Simulation summary

With r²SCAN+D3(BJ), we obtain for SnMoS₄ (tin molybdenum sulfide) in Pm a calculated E_g of 0.00 eV.
With HSE12s, we obtain for ordered PdNi₂Zn₀.₅Cd₂.₅ in I4/mmm (at 4.5 GPa) a calculated E_g of 0.00 eV.